Relaxed structures from a DFT study of these cases:
- an O vacancy with 2 N in place of 2 O beside it near the interface of orthorhombic HfO2(100) on amorphous SiO2
- an O vacancy near the interface of orthorhombic HfO2(100) on amorphous SiO2

They can include metastable forms and reference structures, such as a clean host or a free molecule. Learned potentials proposed many of the starting structures, and made any amorphous part.

A periodic cell (Hf50N2O171Si37), relaxed in r2SCAN:
260
Lattice="11.2608 0 0 0.0512 11.2991 0 0 0 25.829" pbc="T T T"
O 9.631 7.986 0.001
O 11.156 10.227 0.006
O 6.696 1.084 0.144
O 2.857 6.009 0.171
O 4.919 7.647 0.224
O 9.261 1.922 0.319
O 0.323 6.767 0.326
O 7.224 8.847 0.271
O 4.842 4.138 0.419
O 2.431 10.914 0.365
Hf 2.393 1.837 0.931
Hf 1.075 4.953 0.938
Hf 9.062 4.125 0.954
Hf 3.532 9.299 1.08
Hf 11.244 8.589 1.174
Hf 4.612 5.872 1.286
Hf 6.799 10.693 1.253
Hf 10.425 0.616 1.424
Hf 5.87 2.796 1.356
Hf 8.19 7.39 1.404
O 8.752 10.708 1.743
O 4.216 1.594 1.772
O 10.855 3.697 1.841
O 6.551 6.186 1.867
O 1.841 8.426 1.887
O 0.944 1.096 2.435
O 7.669 3.325 2.42
O 2.014 3.4 2.421
O 5.313 10.058 2.398
O 9.889 7.911 2.549
O 8.855 5.596 2.576
O 6.462 1.019 2.728
O 3.22 5.574 2.661
O 4.143 7.894 2.651
O 10.995 10.197 2.67
O 0.719 6.112 2.944
O 5.29 3.995 3.031
O 7.476 8.638 2.999
O 3.012 10.681 3.014
O 9.767 1.618 3.116
Hf 4.59 0.515 3.599
Hf 0.26 2.846 3.605
Hf 7.03 5.104 3.642
Hf 2.409 7.303 3.607
Hf 9.238 9.669 3.707
Hf 7.922 1.817 4.017
Hf 3.416 4.064 4.008
Hf 10.268 6.289 4.008
Hf 5.627 8.566 3.964
Hf 1.26 10.844 3.976
O 3.484 1.966 4.459
O 10.304 4.229 4.519
O 5.795 6.506 4.466
O 1.248 8.758 4.508
O 8.069 11.06 4.536
O 0.508 1.292 5.011
O 7.271 3.566 5.05
O 9.525 8.088 5.043
O 5.039 10.326 5.024
O 2.73 5.809 5.097
O 1.666 3.542 5.212
O 8.434 5.818 5.204
O 6.154 1.3 5.315
O 3.915 8.058 5.256
O 10.671 10.35 5.268
O 4.655 4.253 5.71
O 0.171 6.527 5.723
O 6.913 8.799 5.692
O 2.457 11.052 5.713
O 9.129 2.032 5.762
Hf 2.29 1.8 6.267
Hf 9.072 4.092 6.288
Hf 4.552 6.326 6.263
Hf 0.064 8.612 6.262
Hf 6.83 10.859 6.28
Hf 10.312 0.642 6.615
Hf 5.84 2.882 6.648
Hf 1.353 5.124 6.638
Hf 8.092 7.41 6.587
Hf 3.634 9.652 6.612
O 6.403 6.214 7.088
O 4.106 1.754 7.202
O 10.893 3.971 7.174
O 1.882 8.572 7.173
O 8.634 10.804 7.186
O 0.826 1.139 7.581
O 3.132 5.65 7.638
O 9.863 7.946 7.629
O 7.616 3.435 7.695
O 5.395 10.21 7.668
O 8.766 5.688 7.838
O 1.981 3.381 7.908
O 4.242 7.954 7.856
O 10.979 10.178 7.855
O 6.497 1.158 7.954
O 0.759 6.275 8.334
O 7.491 8.551 8.332
O 3.066 10.804 8.348
O 9.741 1.763 8.434
O 5.247 3.966 8.397
Hf 4.715 0.645 8.943
Hf 0.191 2.901 8.942
Hf 6.923 5.224 8.889
Hf 2.476 7.4 8.867
Hf 9.201 9.697 8.899
Hf 1.227 10.797 9.144
Hf 10.192 6.446 9.214
Hf 7.901 1.931 9.322
Hf 3.427 4.015 9.315
Hf 5.682 8.661 9.271
O 5.707 6.622 9.649
O 1.281 8.754 9.797
O 10.344 4.398 9.869
O 3.539 1.946 10.011
O 8.256 11.215 9.989
O 0.614 1.233 10.09
O 2.747 5.788 10.151
O 9.535 8.14 10.199
O 5.034 10.428 10.313
O 7.273 3.705 10.363
O 8.389 5.943 10.376
O 10.697 10.32 10.45
O 6.164 1.444 10.578
O 1.612 3.503 10.587
O 3.802 8.171 10.551
O 6.938 8.957 10.944
O 4.66 4.274 11.005
O 2.276 10.861 10.995
O 9.083 2.207 11.138
O 0.158 6.721 11.075
Hf 2.134 1.554 11.492
Hf 8.994 4.264 11.488
Hf 4.369 6.343 11.471
Hf 0.273 8.751 11.609
Hf 6.717 10.949 11.649
Hf 9.904 0.418 11.7
Hf 1.221 5.217 11.836
Hf 8.161 7.53 11.768
Hf 5.883 3.054 12.051
O 6.326 6.323 12.136
Hf 3.567 9.59 12.08
O 10.768 3.941 12.477
O 0.245 1.463 12.595
O 8.374 11.102 12.636
O 9.777 8.276 12.739
N 2.942 5.799 12.754
O 3.362 0.713 12.976
O 8.754 5.805 12.96
N 1.902 8.963 13.029
O 6.017 1.256 13.054
O 4.618 7.797 13.122
O 10.822 10.392 13.09
O 1.859 3.179 13.236
O 7.427 3.803 13.19
O 5.2 10.316 13.16
Si 0.231 2.854 13.403
O 4.46 3.268 13.513
Si 6.071 7.218 13.535
O 7.282 8.237 13.498
Si 4.769 0.507 13.78
O 0.709 5.716 13.791
Si 10.072 9.279 14.005
Si 7.784 5.154 14.115
Si 2.223 6.006 14.275
Si 3.111 3.449 14.351
O 6.451 6.005 14.596
Si 1.583 8.681 14.71
O 11.234 8.481 14.802
O 10.908 2.74 14.856
O 8.986 9.612 15.147
O 2.844 4.796 15.18
O 2.389 7.349 15.152
O 4.766 0.688 15.401
O 2.806 2.273 15.439
O 8.663 4.952 15.453
O 0.256 0.364 15.873
O 1.817 9.674 16.022
Si 10.913 1.806 16.172
Si 4.055 1.829 16.356
O 9.391 7.33 16.442
O 4.956 3.189 16.523
O 9.368 1.606 16.594
Si 9.185 8.928 16.62
Si 9.338 5.746 16.704
Si 0.65 10.43 16.875
O 10.74 5.012 17.065
O 10.541 9.597 17.246
O 0.47 2.602 17.318
O 7.392 3.129 17.294
O 7.827 9.193 17.503
Si 5.936 3.637 17.734
O 3.64 1.38 17.861
Si 8.572 2.211 17.858
Si 10.993 3.801 18.125
O 8.539 5.54 18.077
O 5.999 5.208 18.164
O 1.128 11.063 18.306
O 7.927 1.008 18.715
O 9.627 3.116 18.706
O 5.487 2.783 19.028
Si 7.279 5.819 19.003
Si 7.119 8.929 18.957
O 5.498 9.068 19.21
Si 4.216 1.838 19.324
O 0.649 4.278 19.34
O 7.336 7.385 19.339
O 10.104 0.035 19.713
O 1.254 6.859 19.657
Si 0.429 10.883 19.769
Si 8.519 0.118 19.927
O 0.495 9.31 20.048
O 7.862 9.963 19.967
O 4.71 0.524 20.1
O 3.253 2.631 20.382
O 7.431 5.045 20.405
Si 1.153 5.399 20.353
O 3.065 8.697 20.354
Si 1.528 8.196 20.535
Si 4.671 8.756 20.592
O 2.633 5.085 20.888
O 1.075 0.391 20.993
O 5.071 4.303 21.215
O 8.232 0.899 21.297
O 5.166 7.397 21.33
Si 3.548 3.881 21.41
Si 4.712 0.163 21.682
Si 6.574 4.583 21.687
O 0.181 5.487 21.652
O 5.024 9.882 21.705
O 1.082 7.904 22.07
O 7.258 3.236 22.235
O 3.3 0.479 22.35
Si 7.338 1.64 22.391
Si 1.706 0.647 22.459
O 5.857 1 22.451
O 6.481 5.736 22.828
Si 0.446 6.596 22.809
Si 5.448 6.989 22.878
O 3.341 3.674 23.009
O 1.374 2.119 23.066
O 4.069 6.664 23.639
O 1.241 10.889 23.598
O 10.344 6.761 23.656
O 6.159 8.192 23.729
O 8.122 1.397 23.789
O 1.595 6.186 23.853
Si 2.469 2.829 24.084
Si 2.804 6.94 24.645
O 3.277 1.723 24.921
O 2.631 8.47 25.139
Si 10.13 6.436 25.245
Si 5.853 8.674 25.224
Si 1.14 11.07 25.191
Si 7.9 1.929 25.267
O 1.842 3.566 25.451
O 10.619 4.783 25.495
O 7.401 3.429 25.613
O 5.184 10.103 25.603
O 0.574 1.234 25.728
O 8.584 5.895 25.8

A periodic cell (Hf50N2O171Si37, charge +1, net moment 1 μB), relaxed in r2SCAN:
260
Lattice="11.2608 0 0 0.0512 11.2991 0 0 0 25.829" pbc="T T T"
O 9.628 7.985 0.004
O 11.156 10.232 0.014
O 6.698 1.084 0.143
O 2.853 6.014 0.166
O 4.915 7.652 0.218
O 9.26 1.918 0.324
O 0.319 6.764 0.328
O 7.221 8.845 0.276
O 4.834 4.13 0.432
O 2.435 10.917 0.374
Hf 2.401 1.838 0.928
Hf 1.074 4.951 0.929
Hf 9.065 4.121 0.952
Hf 3.531 9.293 1.07
Hf 11.244 8.586 1.171
Hf 6.798 10.694 1.249
Hf 4.61 5.876 1.27
Hf 10.428 0.613 1.424
Hf 5.874 2.791 1.358
Hf 8.189 7.386 1.403
O 4.219 1.586 1.781
O 10.858 3.694 1.845
O 8.752 10.7 1.751
O 6.547 6.178 1.869
O 1.841 8.425 1.892
O 0.947 1.092 2.445
O 7.674 3.322 2.427
O 2.019 3.396 2.428
O 5.323 10.059 2.408
O 9.892 7.907 2.55
O 8.856 5.592 2.579
O 4.148 7.894 2.648
O 6.47 1.017 2.728
O 3.235 5.572 2.662
O 10.999 10.193 2.674
O 0.726 6.106 2.949
O 5.297 3.972 3.049
O 7.48 8.621 3.014
O 3.017 10.675 3.032
O 9.771 1.612 3.124
Hf 4.596 0.512 3.597
Hf 0.266 2.839 3.6
Hf 7.029 5.096 3.635
Hf 2.412 7.299 3.598
Hf 9.237 9.664 3.701
Hf 7.926 1.812 4.013
Hf 3.42 4.056 4
Hf 10.271 6.283 4
Hf 5.627 8.562 3.961
Hf 1.263 10.838 3.976
O 3.484 1.953 4.474
O 10.308 4.221 4.524
O 5.795 6.499 4.471
O 1.249 8.749 4.513
O 8.065 11.052 4.541
O 0.512 1.287 5.027
O 9.528 8.081 5.046
O 5.042 10.323 5.039
O 7.277 3.559 5.056
O 2.733 5.802 5.096
O 1.669 3.534 5.215
O 8.435 5.811 5.202
O 6.149 1.297 5.314
O 3.915 8.055 5.256
O 10.669 10.343 5.267
O 4.652 4.243 5.719
O 0.168 6.516 5.729
O 6.909 8.793 5.709
O 2.45 11.04 5.736
O 9.129 2.02 5.772
Hf 4.556 6.318 6.249
Hf 2.295 1.793 6.264
Hf 9.078 4.081 6.276
Hf 0.067 8.602 6.251
Hf 6.831 10.857 6.27
Hf 10.326 0.634 6.607
Hf 5.846 2.877 6.641
Hf 1.355 5.111 6.625
Hf 8.095 7.397 6.572
Hf 3.641 9.643 6.611
O 6.406 6.201 7.088
O 4.109 1.739 7.223
O 10.897 3.953 7.18
O 1.889 8.557 7.169
O 8.639 10.792 7.186
O 0.837 1.127 7.603
O 3.134 5.641 7.638
O 9.861 7.938 7.636
O 7.62 3.429 7.699
O 5.407 10.204 7.697
O 8.769 5.674 7.831
O 10.991 10.166 7.846
O 6.506 1.152 7.947
O 1.986 3.371 7.912
O 4.253 7.945 7.851
O 0.759 6.257 8.335
O 9.752 1.743 8.445
O 5.251 3.953 8.407
O 7.504 8.521 8.351
O 3.078 10.779 8.383
Hf 2.48 7.386 8.841
Hf 4.726 0.642 8.939
Hf 0.195 2.887 8.939
Hf 6.924 5.219 8.878
Hf 9.193 9.693 8.87
Hf 1.229 10.789 9.137
Hf 10.19 6.419 9.19
Hf 7.906 1.932 9.306
Hf 3.427 4.008 9.305
Hf 5.688 8.653 9.263
O 5.703 6.62 9.643
O 1.268 8.731 9.778
O 10.332 4.378 9.862
O 3.538 1.923 10.028
O 8.242 11.209 9.972
O 0.614 1.216 10.124
O 2.742 5.781 10.147
O 9.598 8.143 10.232
O 7.278 3.703 10.367
O 8.387 5.952 10.37
O 10.677 10.325 10.408
O 5.016 10.431 10.372
O 3.802 8.179 10.54
O 6.172 1.439 10.566
O 1.617 3.488 10.593
O 6.954 8.967 10.935
O 4.653 4.28 11.009
O 9.082 2.192 11.146
O 0.142 6.676 11.068
O 2.232 10.813 11.055
Hf 4.364 6.347 11.447
Hf 2.147 1.544 11.506
Hf 8.992 4.263 11.487
Hf 0.154 8.707 11.496
Hf 6.793 10.963 11.636
Hf 9.965 0.439 11.683
Hf 1.224 5.198 11.829
Hf 8.147 7.524 11.774
Hf 5.889 3.049 12.031
Hf 3.685 9.647 12.024
O 6.308 6.353 12.128
O 10.774 3.925 12.467
O 0.261 1.446 12.64
O 8.469 11.054 12.626
N 2.92 5.867 12.744
O 9.763 8.239 12.768
O 3.427 0.654 12.942
O 8.734 5.8 12.953
O 10.941 10.294 13.026
O 6.083 1.259 13.05
O 4.604 7.847 13.093
N 1.943 8.981 13.118
O 1.871 3.171 13.234
O 7.406 3.812 13.186
O 5.287 10.317 13.153
Si 0.236 2.859 13.417
O 4.454 3.23 13.49
Si 6.048 7.241 13.532
O 7.273 8.242 13.502
Si 4.837 0.505 13.775
O 0.707 5.677 13.805
Si 10.103 9.261 13.996
Si 7.756 5.162 14.114
Si 2.216 5.989 14.275
Si 3.126 3.42 14.355
O 6.411 6.013 14.578
O 11.238 8.46 14.833
Si 1.57 8.675 14.836
O 10.907 2.751 14.864
O 2.405 7.34 15.15
O 9.019 9.643 15.122
O 2.875 4.786 15.156
O 4.796 0.684 15.391
O 2.817 2.245 15.434
O 8.632 4.982 15.45
O 0.271 0.372 15.878
O 1.797 9.661 16.121
Si 10.916 1.817 16.182
Si 4.073 1.815 16.357
O 9.364 7.358 16.434
O 4.956 3.187 16.504
O 9.374 1.6 16.596
Si 9.157 8.957 16.611
Si 9.321 5.771 16.702
Si 0.616 10.463 16.927
O 10.726 5.032 17.042
O 0.472 2.628 17.314
O 7.392 3.135 17.268
O 10.505 9.626 17.259
O 7.787 9.227 17.468
Si 5.938 3.645 17.716
O 3.659 1.364 17.857
Si 8.567 2.22 17.85
Si 10.983 3.827 18.114
O 5.996 5.217 18.133
O 8.538 5.554 18.08
O 1.091 11.111 18.34
O 7.913 1.023 18.706
O 9.62 3.132 18.691
Si 7.086 8.952 18.931
O 5.487 2.799 19.012
Si 7.263 5.836 18.989
O 5.469 9.095 19.2
Si 4.224 1.848 19.323
O 0.636 4.311 19.324
O 7.306 7.406 19.295
O 10.073 0.05 19.739
O 1.251 6.883 19.659
Si 0.397 10.904 19.805
Si 8.487 0.131 19.926
O 7.839 9.972 19.943
O 4.731 0.549 20.113
O 0.479 9.328 20.055
Si 1.145 5.421 20.348
O 3.247 2.642 20.365
O 7.411 5.072 20.395
O 3.049 8.728 20.365
Si 1.516 8.218 20.544
Si 4.657 8.782 20.592
O 2.621 5.094 20.884
O 1.044 0.412 21.02
O 5.06 4.313 21.202
O 8.182 0.907 21.291
O 5.156 7.419 21.321
Si 3.539 3.89 21.4
O 0.17 5.503 21.645
Si 4.708 0.183 21.694
Si 6.56 4.6 21.678
O 5.02 9.901 21.709
O 1.07 7.92 22.078
O 7.248 3.255 22.228
O 3.287 0.496 22.343
Si 7.317 1.66 22.396
Si 1.696 0.659 22.474
O 5.835 1.024 22.485
O 6.464 5.75 22.822
Si 0.435 6.606 22.807
Si 5.439 7.007 22.867
O 3.336 3.678 23
O 1.364 2.127 23.087
O 4.058 6.686 23.632
O 1.244 10.891 23.609
O 10.334 6.763 23.658
O 6.156 8.204 23.724
O 8.123 1.418 23.784
O 1.584 6.191 23.852
Si 2.473 2.836 24.084
Si 2.793 6.946 24.639
O 3.284 1.731 24.924
O 2.619 8.475 25.146
Si 10.126 6.435 25.244
Si 5.855 8.679 25.219
Si 1.142 11.072 25.198
Si 7.901 1.931 25.266
O 1.847 3.569 25.455
O 10.618 4.78 25.496
O 7.399 3.429 25.624
O 5.185 10.106 25.609
O 0.578 1.235 25.74
O 8.583 5.892 25.804

A periodic cell (Hf50N2O171Si37, charge +1, net moment 1 μB), relaxed in r2SCAN:
260
Lattice="11.2608 0 0 0.0512 11.2991 0 0 0 25.829" pbc="T T T"
O 9.622 7.985 0
O 11.148 10.231 0.009
O 6.689 1.087 0.147
O 2.846 6.01 0.175
O 4.909 7.65 0.223
O 9.252 1.924 0.327
O 0.31 6.762 0.329
O 7.215 8.845 0.277
O 4.83 4.135 0.433
O 2.424 10.914 0.366
Hf 2.391 1.837 0.926
Hf 1.063 4.947 0.922
Hf 9.055 4.123 0.952
Hf 3.524 9.294 1.066
Hf 11.237 8.588 1.168
Hf 6.79 10.693 1.247
Hf 4.604 5.876 1.28
Hf 10.42 0.615 1.42
Hf 5.867 2.793 1.359
Hf 8.184 7.388 1.403
O 8.744 10.704 1.749
O 4.211 1.59 1.776
O 10.848 3.699 1.844
O 6.54 6.185 1.875
O 1.833 8.426 1.892
O 0.938 1.098 2.437
O 7.665 3.327 2.427
O 2.012 3.402 2.426
O 5.311 10.062 2.401
O 9.885 7.911 2.548
O 8.849 5.596 2.582
O 6.46 1.02 2.732
O 3.232 5.578 2.676
O 4.138 7.899 2.652
O 10.991 10.196 2.671
O 0.72 6.111 2.954
O 7.472 8.63 3.01
O 3.007 10.683 3.023
O 9.763 1.617 3.121
O 5.289 3.979 3.051
Hf 4.584 0.515 3.593
Hf 0.258 2.845 3.598
Hf 7.022 5.103 3.64
Hf 2.403 7.303 3.601
Hf 9.23 9.669 3.698
Hf 7.918 1.819 4.013
Hf 3.413 4.062 4.009
Hf 10.265 6.288 4.002
Hf 5.62 8.568 3.959
Hf 1.254 10.844 3.97
O 3.479 1.963 4.469
O 10.3 4.227 4.525
O 5.789 6.506 4.48
O 1.245 8.756 4.516
O 8.065 11.06 4.543
O 0.504 1.292 5.014
O 9.523 8.087 5.044
O 5.037 10.329 5.029
O 7.269 3.567 5.059
O 2.726 5.811 5.113
O 1.662 3.542 5.222
O 8.427 5.819 5.207
O 6.15 1.304 5.325
O 3.91 8.061 5.261
O 10.663 10.349 5.268
O 4.647 4.254 5.727
O 0.162 6.523 5.734
O 6.907 8.801 5.702
O 2.447 11.05 5.723
O 9.124 2.033 5.77
Hf 2.286 1.797 6.262
Hf 9.07 4.089 6.277
Hf 4.548 6.328 6.258
Hf 0.06 8.61 6.252
Hf 6.828 10.861 6.272
Hf 10.31 0.639 6.604
Hf 5.835 2.882 6.648
Hf 1.35 5.122 6.637
Hf 8.089 7.41 6.574
Hf 3.633 9.655 6.606
O 6.398 6.216 7.102
O 4.101 1.756 7.213
O 10.889 3.97 7.183
O 1.878 8.576 7.183
O 8.629 10.808 7.196
O 0.817 1.141 7.582
O 9.855 7.949 7.631
O 7.609 3.441 7.706
O 3.131 5.649 7.666
O 5.393 10.216 7.676
O 8.766 5.684 7.835
O 1.979 3.382 7.926
O 4.243 7.957 7.859
O 10.979 10.175 7.853
O 6.492 1.162 7.966
O 0.756 6.276 8.344
O 7.494 8.547 8.342
O 9.736 1.763 8.444
O 5.239 3.964 8.424
O 3.066 10.808 8.36
Hf 4.708 0.658 8.941
Hf 0.181 2.895 8.934
Hf 6.928 5.218 8.874
Hf 2.469 7.405 8.854
Hf 9.2 9.701 8.891
Hf 1.222 10.796 9.133
Hf 10.181 6.449 9.194
Hf 7.896 1.931 9.322
Hf 3.413 4.035 9.318
Hf 5.684 8.686 9.251
O 5.692 6.621 9.658
O 1.28 8.747 9.81
O 10.359 4.407 9.889
O 3.55 1.964 10.037
O 8.256 11.215 10.005
O 0.635 1.234 10.086
O 2.725 5.813 10.201
O 9.553 8.146 10.209
O 5.033 10.437 10.319
O 7.261 3.709 10.376
O 8.383 5.948 10.368
O 10.697 10.33 10.444
O 3.815 8.181 10.542
O 6.169 1.447 10.593
O 1.608 3.506 10.602
O 6.932 8.953 10.947
O 4.639 4.313 11.041
O 2.268 10.852 11.008
O 9.088 2.213 11.144
O 0.137 6.704 11.08
Hf 4.454 6.384 11.411
Hf 2.137 1.548 11.493
Hf 8.984 4.268 11.484
Hf 0.249 8.753 11.597
Hf 9.89 0.416 11.699
Hf 6.719 10.947 11.653
Hf 1.171 5.2 11.794
Hf 8.17 7.534 11.765
Hf 5.877 3.048 12.05
O 6.357 6.317 12.132
Hf 3.566 9.601 12.06
O 10.779 3.952 12.487
O 0.24 1.456 12.591
O 8.374 11.099 12.65
N 2.976 5.794 12.803
O 9.777 8.262 12.75
O 3.351 0.7 12.992
O 8.755 5.795 12.958
N 1.918 8.889 13.02
O 5.994 1.258 13.064
O 4.628 7.768 13.095
O 10.839 10.368 13.074
O 1.848 3.187 13.248
O 7.418 3.795 13.19
O 5.192 10.302 13.157
Si 0.219 2.838 13.405
O 4.427 3.292 13.506
Si 6.083 7.21 13.539
O 7.284 8.236 13.5
O 0.721 5.788 13.744
Si 4.762 0.487 13.792
Si 10.08 9.27 14.01
Si 7.786 5.141 14.119
Si 2.198 5.999 14.341
Si 3.094 3.391 14.376
O 6.445 5.991 14.59
Si 1.586 8.67 14.721
O 11.242 8.465 14.8
O 10.893 2.733 14.853
O 8.995 9.611 15.146
O 2.811 4.758 15.178
O 2.39 7.337 15.198
O 4.762 0.662 15.411
O 2.795 2.227 15.457
O 8.662 4.947 15.452
O 0.249 0.361 15.867
O 1.82 9.684 16.007
Si 10.898 1.799 16.177
Si 4.054 1.795 16.379
O 9.382 7.328 16.434
O 4.936 3.171 16.522
O 9.356 1.594 16.594
Si 9.181 8.926 16.625
Si 9.33 5.745 16.71
Si 0.649 10.431 16.875
O 10.737 5.013 17.059
O 10.547 9.586 17.238
O 0.461 2.604 17.31
O 7.377 3.116 17.282
O 7.824 9.196 17.501
Si 5.925 3.627 17.732
O 3.638 1.35 17.877
Si 8.558 2.204 17.859
Si 10.984 3.801 18.125
O 8.53 5.531 18.076
O 5.99 5.199 18.151
O 1.128 11.061 18.303
O 7.917 1.005 18.722
O 9.615 3.116 18.696
O 5.477 2.776 19.025
Si 7.265 5.814 19
Si 7.113 8.928 18.958
O 5.495 9.073 19.216
Si 4.214 1.825 19.34
O 0.641 4.277 19.335
O 7.324 7.38 19.323
O 10.102 0.037 19.702
O 1.25 6.856 19.655
Si 0.427 10.879 19.769
Si 8.519 0.113 19.93
O 0.492 9.306 20.043
O 7.867 9.954 19.966
O 4.721 0.519 20.116
O 3.243 2.62 20.385
O 7.416 5.042 20.401
Si 1.149 5.397 20.351
O 3.06 8.695 20.355
Si 1.524 8.193 20.534
Si 4.666 8.755 20.597
O 2.632 5.079 20.878
O 1.074 0.386 20.991
O 5.067 4.283 21.214
O 8.233 0.888 21.303
O 5.161 7.392 21.329
Si 3.541 3.875 21.409
Si 4.714 0.156 21.698
Si 6.567 4.574 21.687
O 0.179 5.481 21.651
O 5.018 9.873 21.717
O 1.077 7.9 22.07
O 7.261 3.229 22.23
O 3.298 0.478 22.356
Si 7.34 1.634 22.393
Si 1.704 0.642 22.457
O 5.859 0.992 22.468
O 6.468 5.725 22.83
Si 0.438 6.593 22.806
Si 5.442 6.982 22.876
O 3.329 3.677 23.008
O 1.368 2.112 23.067
O 4.06 6.667 23.642
O 1.236 10.885 23.598
O 10.335 6.759 23.654
O 6.158 8.182 23.73
O 8.125 1.398 23.793
O 1.583 6.182 23.858
Si 2.462 2.826 24.079
Si 2.793 6.937 24.643
O 3.274 1.726 24.923
O 2.617 8.467 25.144
Si 10.118 6.435 25.241
Si 5.85 8.672 25.22
Si 1.133 11.07 25.189
Si 7.894 1.93 25.268
O 1.833 3.563 25.448
O 10.607 4.779 25.491
O 7.392 3.429 25.62
O 5.179 10.101 25.601
O 0.569 1.234 25.731
O 8.575 5.894 25.804
